According to DD-r2SCANH with spin-orbit coupling, the cadmium gallium fluoride Cd2GaF7 (C2/m) has an energy by which the lowest direct gap exceeds the band gap with the DD-r2SCANH functional of 0.04 eV.
According to r2SCAN+rVV10, CdHgAs2P2 (C222_1) has a bulk modulus of 45 GPa.
At the derived from AMSET without the carriers' screening of phonons (r2SCAN's bands fitted to HSE06's, with spin-orbit coupling), and from the phonons' Boltzmann equation (r2SCAN+rVV10) level, AuCdCuSiTe4 (I-4) (temperature: 300) shows a peak n-type ZT at 300 K with the calculated lattice thermal conductivity of 0.33.
At the r2SCAN+rVV10 level, the strontium selenide SrSe3 (P-4) (temperature: 300) shows a κL (avg., isotopically pure, 300 K, r2SCAN-BTE) of 0.82 W/(m·K), a four-phonon scattering fraction for heat-carrying modes at 300 K from the Boltzmann transport equation with r2SCAN of 7.5 % and a Λ50 at 300 K (phonon BTE, r2SCAN) of 6.8 nm.
At the r2SCAN+rVV10 level, the magnesium cadmium arsenide Mg2CdAs2 (Fdd2) shows a V/N of 23.4 Å³ per atom.
According to r²SCAN, the (1 1 0) facet of strontium osmium rhodium boride SrOs3RhB4 (P-1) has a workfunction of 2.69 eV.
At the r²SCAN level, Gd3RuN4 (Pmmm) shows a V/N of 14.1 Å³ per atom.
At the r²SCAN level, Gd3Au5O12 (P-1) shows a theoretical density of 10.21 g/cm^3 and a cohesive energy of 4.73 eV/atom.
At the HSE06 level, Bi2ZnO6 (P42/mnm) shows an E_form of -0.86 eV/atom.
According to r2SCAN+U, Ti5Cr4GeO18 (P-1) has a max. atomic moment of 2.40 Bohr magnetons, a volume magnetization μ0M of 0.00 T and an energy change from FM to the most stable non-FM ordering of -10 meV per magnetic atom.
According to r²SCAN, MgIrB4 (Pbam) has a theoretical density of 7.58 g/cm^3, a formation energy with respect to competing phases of 58 meV per atom, a cohesive energy of 5.85 eV/atom and an electronic DOS g(EF) of 0.11 per eV per atom.
According to r2SCAN+rVV10, Y3Te4 (Pm-3m) has a V/N of 32.5 Å³ per atom.